Simulation summary

Lu1 S4 Ta1 (space group #15)
functional: DFT-HSE06
calculated bandgap: 1.1 eV

C3 Nb1 V1 W1 (space group #107), uniaxial strain ε = +0.5% along [100]
functional: DFT-r2SCAN
calculated bandgap: 0.0 eV